{"formula": "amorphous ternary oxide containing gallium and zinc in a mole ratio of 5 to 1", "case": "O atom (bonded to 3 Ga; 3.19 Å from the defect) at an O vacancy holding one H (charge -1; as H on metal; the missing O was bonded to 3 Ga; nearest metals Ga at 1.6 Å, Ga at 1.7 Å, Ga at 2.2 Å, Ga at 3.2 Å and Ga at 3.3 Å)", "xc": "LAK on r2SCAN geometries", "remark": "such values missed their lab check; a learned potential made the glass; metals trap two of the electrons", "quadrupole coupling C_Q of ¹⁷O [MHz]": 5.28}
{"formula": "amorphous ternary oxide containing indium and gallium in a mole ratio of 2 to 1", "case": "O atom (bonded to 2 In and 1 Ga; 2.80 Å from the defect) at interstitial H (charge -1; as H on metal; nearest metals In at 1.8 Å, In at 2.0 Å, Ga at 2.7 Å, In at 3.5 Å and In at 3.6 Å)", "xc": "HSE06 on r2SCAN geometries", "remark": "such values missed their lab check; a learned potential made the glass; usually not the lowest form at this charge; includes a lasting rearrangement of the glass", "quadrupole coupling C_Q of ¹⁷O [MHz]": 4.08}
{"formula": "amorphous In-Ga-Zn oxide (In:Ga:Zn = 2:1:3)", "case": "O atom (bonded to 1 In and 2 Ga; 3.08 Å from the defect) at an O vacancy (charge +2; the missing O was bonded to 1 In, 1 Ga and 2 Zn; nearest metals Zn at 2.2 Å, Ga at 2.3 Å, Zn at 2.4 Å, In at 2.6 Å and Zn at 3.4 Å)", "xc": "r²SCAN", "remark": "such values missed their lab check; a learned potential made the glass", "quadrupole coupling C_Q of ¹⁷O [MHz]": 5.39, "field-gradient asymmetry η": 0.16}
{"formula": "amorphous In-Ga oxide (In:Ga = 3:1)", "case": "O atom (bonded to 4 In; 3.96 Å from the defect) at interstitial H (charge +1; as a hydroxyl; nearest metals In at 2.6 Å, In at 2.6 Å, In at 2.6 Å, In at 2.8 Å and In at 3.2 Å)", "xc": "r²SCAN", "remark": "such values missed their lab check; a learned potential made the glass; includes a lasting rearrangement of the glass; the sign means little, as η is near 1", "quadrupole coupling C_Q of ¹⁷O [MHz]": 1.33, "field-gradient asymmetry η": 0.93}
{"formula": "amorphous ternary oxide containing gallium and zinc in a mole ratio of 1 to 5", "case": "O atom (bonded to 1 Ga and 3 Zn; to 1 Ga and 2 Zn without the defect; 3.10 Å from the defect) at an O vacancy (charge 0; the missing O was bonded to 4 Zn; nearest metals Zn at 1.3 Å, Zn at 1.7 Å, Zn at 1.8 Å, Zn at 2.9 Å and Zn at 3.5 Å)", "xc": "LAK on r2SCAN geometries", "remark": "such values missed their lab check; a learned potential made the glass; the sign means little, as η is near 1", "quadrupole coupling C_Q of ¹⁷O [MHz]": -2.90}
{"formula": "amorphous In-Zn oxide (In:Zn = 1:5)", "case": "O atom (bonded to 4 Zn; 3.02 Å from the defect) at an O vacancy holding one H (charge -1; as H on metal; the missing O was bonded to 4 Zn; nearest metals Zn at 1.9 Å, Zn at 1.9 Å, Zn at 2.0 Å, Zn at 2.5 Å and In at 3.0 Å)", "xc": "r²SCAN", "remark": "such values missed their lab check; a learned potential made the glass; it may ionize in a larger cell; metals trap two of the electrons, and in HSE06 such forms are almost never as stable as charge +1", "quadrupole coupling C_Q of ¹⁷O [MHz]": -1.15, "field-gradient asymmetry η": 0.84}
{"formula": "Ga2O3 in the amorphous phase", "case": "O atom (bonded to 3 Ga at 1.86 to 1.93 Å) (the highest in coupling of 3 such), quenched structure 5, no defects", "xc": "HSE06 on r2SCAN geometries", "remark": "such values missed their lab check; a learned potential made the glass", "quadrupole coupling C_Q of ¹⁷O [MHz]": 6.82}
{"formula": "amorphous ternary oxide containing indium and gallium in a mole ratio of 1 to 5", "case": "O atom (bonded to 3 Ga; 2.38 Å from the defect) at an O vacancy holding two H (charge 0; as two H on metals; the missing O was bonded to 3 Ga; nearest metals Ga at 1.9 Å, Ga at 1.9 Å, Ga at 2.1 Å, Ga at 3.1 Å and Ga at 3.6 Å)", "xc": "r²SCAN", "remark": "such values missed their lab check; a learned potential made the glass", "quadrupole coupling C_Q of ¹⁷O [MHz]": 6.07, "field-gradient asymmetry η": 0.23}
{"formula": "amorphous ternary oxide containing indium and zinc in a mole ratio of 1 to 2", "case": "O atom (bonded to 2 In and 2 Zn at 1.94 to 2.24 Å), quenched structure 5, no defects", "xc": "r²SCAN", "remark": "such values missed their lab check; a learned potential made the glass", "quadrupole coupling C_Q of ¹⁷O [MHz]": 1.78, "field-gradient asymmetry η": 0.67}
{"formula": "amorphous ternary oxide containing gallium and zinc in a mole ratio of 1 to 2", "case": "O atom (bonded to 1 Ga and 3 Zn; 3.02 Å from the defect) at interstitial H (charge +1; as a hydroxyl; nearest metals Zn at 2.4 Å, Ga at 2.4 Å, Zn at 2.5 Å, Zn at 2.7 Å and Ga at 2.9 Å)", "xc": "LAK on r2SCAN geometries", "remark": "such values missed their lab check; a learned potential made the glass; the sign means little, as η is near 1", "quadrupole coupling C_Q of ¹⁷O [MHz]": 2.35}
{"formula": "amorphous ternary oxide containing indium and zinc in a mole ratio of 1 to 1", "case": "O atom (bonded to 1 In and 2 Zn; 3.26 Å from the defect) at an O vacancy with one H 4.1 Å away (charge -1; as H on metal; the missing O was bonded to 2 In and 2 Zn; the metals nearest to the vacant site are Zn at 1.6 Å, In at 1.8 Å, In at 2.5 Å, In at 3.1 Å and Zn at 3.3 Å)", "xc": "HSE06 on r2SCAN geometries", "remark": "such values missed their lab check; a learned potential made the glass; metals trap two of the electrons, and in HSE06 such forms are almost never as stable as charge +1", "quadrupole coupling C_Q of ¹⁷O [MHz]": 5.11}
{"formula": "amorphous In-Ga-Zn oxide (In:Ga:Zn = 1:4:1)", "case": "O atom (bonded to 1 In and 2 Ga; 3.11 Å from the defect) at interstitial H (charge +1; as a hydroxyl; nearest metals Ga at 2.3 Å, Ga at 2.4 Å, Ga at 2.7 Å, Ga at 3.0 Å and Ga at 3.0 Å)", "xc": "HSE06 on r2SCAN geometries", "remark": "such values missed their lab check; a learned potential made the glass", "quadrupole coupling C_Q of ¹⁷O [MHz]": 3.23}
{"formula": "amorphous ternary oxide containing indium and gallium in a mole ratio of 1 to 2", "case": "O atom (bonded to 1 In and 2 Ga at 1.83 to 2.10 Å), quenched structure 4, no defects", "xc": "HSE06 on r2SCAN geometries", "remark": "such values missed their lab check; a learned potential made the glass", "quadrupole coupling C_Q of ¹⁷O [MHz]": 6.16}
{"formula": "amorphous 1:2:1 indium-gallium-zinc oxide", "case": "O atom (bonded to 1 In, 1 Ga and 1 Zn; 3.28 Å from the defect) at interstitial H (charge -1; as H on metal; nearest metals Ga at 1.6 Å, Zn at 2.1 Å, In at 2.8 Å, Zn at 3.0 Å and Zn at 3.2 Å)", "xc": "LAK on r2SCAN geometries", "remark": "such values missed their lab check; a learned potential made the glass; usually not the lowest form at this charge", "quadrupole coupling C_Q of ¹⁷O [MHz]": 4.96}
{"formula": "amorphous 4:1:1 indium-gallium-zinc oxide", "case": "O atom (bonded to 4 In; 3.24 Å from the defect) at an O vacancy (charge +2; the missing O was bonded to 4 In; nearest metals In at 2.2 Å, In at 2.4 Å, In at 2.5 Å, In at 2.7 Å and In at 3.6 Å)", "xc": "LAK on r2SCAN geometries", "remark": "such values missed their lab check; a learned potential made the glass", "quadrupole coupling C_Q of ¹⁷O [MHz]": -2.36}
{"formula": "amorphous 3:1:1 indium-gallium-zinc oxide", "case": "O atom (bonded to 1 In, 1 Ga and 1 Zn; 2.73 Å from the defect) at an O vacancy (charge +2; the missing O was bonded to 2 In and 2 Zn; nearest metals Zn at 2.1 Å, In at 2.2 Å, In at 2.4 Å, Zn at 3.1 Å and In at 3.8 Å)", "xc": "HSE06 on r2SCAN geometries", "remark": "such values missed their lab check; a learned potential made the glass; the sign means little, as η is near 1", "quadrupole coupling C_Q of ¹⁷O [MHz]": -2.84}
{"formula": "amorphous In-Ga-Zn oxide (In:Ga:Zn = 2:1:1)", "case": "O atom (bonded to 3 In; 2.97 Å from the defect) at an O vacancy (charge +2; the missing O was bonded to 2 In, 1 Ga and 1 Zn; nearest metals In at 2.1 Å, Ga at 2.4 Å, In at 2.7 Å, Zn at 2.7 Å and In at 3.5 Å)", "xc": "LAK on r2SCAN geometries", "remark": "such values missed their lab check; a learned potential made the glass", "quadrupole coupling C_Q of ¹⁷O [MHz]": 4.41}
{"formula": "InGaZnO4 in the amorphous phase", "case": "O atom (bonded to 1 In, 2 Ga and 1 Zn; 2.66 Å from the defect) at an O vacancy holding one H (charge -1; as H on metal; the missing O was bonded to 2 In and 1 Zn; nearest metals In at 1.8 Å, In at 1.9 Å, Zn at 2.2 Å, Ga at 2.8 Å and Ga at 3.0 Å)", "xc": "LAK on r2SCAN geometries", "remark": "such values missed their lab check; a learned potential made the glass; the structure isn't a minimum in HSE06; it may ionize in a larger cell; metals trap two of the electrons, and in HSE06 such forms are almost never as stable as charge +1; the sign means little, as η is near 1", "quadrupole coupling C_Q of ¹⁷O [MHz]": -3.31}
{"formula": "amorphous In-Ga-Zn oxide (In:Ga:Zn = 3:2:1)", "case": "O atom (bonded to 3 In and 1 Ga; 3.82 Å from the defect) at an O vacancy holding one H (charge +1; as H on metal; the missing O was bonded to 3 In; nearest metals In at 2.0 Å, In at 2.5 Å, In at 3.2 Å, In at 3.3 Å and Ga at 3.5 Å)", "xc": "HSE06 on r2SCAN geometries", "remark": "such values missed their lab check; a learned potential made the glass", "quadrupole coupling C_Q of ¹⁷O [MHz]": 3.29}
{"formula": "amorphous 10:1:1 indium-gallium-zinc oxide", "case": "O atom (bonded to 3 In and 1 Zn; 3.02 Å from the defect) at an O vacancy holding two H (charge 0; as two H on metals; the missing O was bonded to 2 Ga and 1 Zn; nearest metals Ga at 1.6 Å, Ga at 2.1 Å, Zn at 2.1 Å, Ga at 3.2 Å and In at 3.5 Å)", "xc": "HSE06 on r2SCAN geometries", "remark": "such values missed their lab check; a learned potential made the glass; includes a lasting rearrangement of the glass", "quadrupole coupling C_Q of ¹⁷O [MHz]": 2.95}
{"formula": "amorphous ternary oxide containing indium and zinc in a mole ratio of 5 to 1", "case": "O atom (bonded to 4 In at 2.11 to 2.46 Å), quenched structure 3, no defects", "xc": "HSE06 on r2SCAN geometries", "remark": "such values missed their lab check; a learned potential made the glass", "quadrupole coupling C_Q of ¹⁷O [MHz]": 3.63}
{"formula": "In2O3 in the amorphous phase", "case": "O atom (bonded to 4 In; to 3 In without the defect; 2.68 Å from the defect) at interstitial H (charge -1; as a hydroxyl; nearest metals In at 2.5 Å, In at 2.6 Å, In at 2.8 Å, In at 2.8 Å and In at 3.0 Å)", "xc": "LAK on r2SCAN geometries", "remark": "such values missed their lab check; a learned potential made the glass; it may ionize in a larger cell; metals trap two of the electrons, and in HSE06 such forms are almost never as stable as charge +1; includes a lasting rearrangement of the glass", "quadrupole coupling C_Q of ¹⁷O [MHz]": 2.00}
{"formula": "amorphous ternary oxide containing indium and zinc in a mole ratio of 2 to 1", "case": "O atom (bonded to 3 In and 1 Zn; 2.82 Å from the defect) at interstitial H (charge -1; as H on metal; nearest metals In at 1.8 Å, In at 1.8 Å, In at 3.2 Å, In at 3.5 Å and In at 3.6 Å)", "xc": "LAK on r2SCAN geometries", "remark": "such values missed their lab check; a learned potential made the glass; usually not the lowest form at this charge; includes a lasting rearrangement of the glass", "quadrupole coupling C_Q of ¹⁷O [MHz]": -1.98}
{"formula": "amorphous 5:1:3 indium-gallium-zinc oxide", "case": "O atom (bonded to 3 In and 1 Zn; 3.04 Å from the defect) at an O vacancy with one H 2.4 Å away (charge -1; as H on metal; the missing O was bonded to 2 In, 1 Ga and 1 Zn; the metals nearest to the vacant site are In at 1.5 Å, In at 1.8 Å, Zn at 2.6 Å, Ga at 2.9 Å and Zn at 3.7 Å)", "xc": "HSE06 on r2SCAN geometries", "remark": "such values missed their lab check; a learned potential made the glass; it may ionize in a larger cell; metals trap two of the electrons, and in HSE06 such forms are almost never as stable as charge +1", "quadrupole coupling C_Q of ¹⁷O [MHz]": -1.63}